Simulation summary

According to r²SCAN, ordered Rb$_{0.5}$K$_{0.5}$TcCl$_{3}$ [Fm$\bar{3}$m] has a ΔE$_{f}$ of -1.2 eV atom⁻¹.

At the PBEsol level, Pb$_{2}$Th$_{5}$O$_{12}$ [C2/m] shows a ΔE$_{f}$ of -3.3 eV atom⁻¹.

At the r2SCAN+rVV10 level, Li$_{2}$BaCdS$_{3}$ [P6$_{3}$mc] shows a ΔE$_{f}$ of -1.5 eV atom⁻¹.

At the r2SCAN+rVV10 level, TlAuI$_{2}$ [I4/mcm] shows a ΔE$_{f}$ of -0.3 eV atom⁻¹.

According to r²SCAN, Na$_{2}$Mo$_{3}$S$_{13}$ [Cm] has a ΔE$_{f}$ of -0.6 eV atom⁻¹.

According to r²SCAN, OsBeSi [Pnma] has a ΔE$_{f}$ of -0.5 eV atom⁻¹.

At the r2SCAN+U level, ZnNiO$_{2}$ [P4/mmm] shows a ΔE$_{f}$ of -1.4 eV atom⁻¹.

At the r2SCANh level, MgBe$_{2}$P$_{2}$ [P$\bar{3}$m1] shows a ΔE$_{f}$ of -0.6 eV atom⁻¹.